wurtzite GaSb(10-10) surface [#186], d_slab = 7.5 Å by WC -> electron affinity (EA) 4.07 eV [experiment: GaSb (F-43m): electron affinity 4.06 eV (approximate value)]
HfSSe [C2/m], sheet, 1 layer by rev-vdW-DF2 -> electron affinity (EA) 5.35 eV
6H-CdI2 [#164], two-dimensional crystal, 2 monolayers by PBE+D3(BJ) -> electron affinity (EA) 3.94 eV
CsCl-type CsI [Pm-3m], (110) surface, 6.4 Å film by DFT-LDA -> electron affinity (EA) 1.79 eV [experiment: CsI (Pm-3m): electron affinity 0.1 eV]
m-ZrO2(010) surface, d_slab = 10.4 Å by GGA-PBEsol -> electron affinity (EA) 1.50 eV [experiment: ZrO2 (phase not stated): electron affinity 2.5 eV]
NaCl-type LiH(001) surface, d_slab = 10.1 Å by PBE0@PBE -> electron affinity (EA) 1.18 eV
Li5NCl2(11-20) surface [#166], d_slab = 7.2 Å by GGA-PBEsol -> electron affinity (EA) 1.89 eV
Cd5S2SeTe2(11-20) surface [#160], d_slab = 4.3 Å by GGA-PBEsol -> electron affinity (EA) 3.67 eV